Computed values

BaTc2Ge2 in I4/mmm
functional: DFT (r2SCAN)
volume per atom: 22 Å3/atom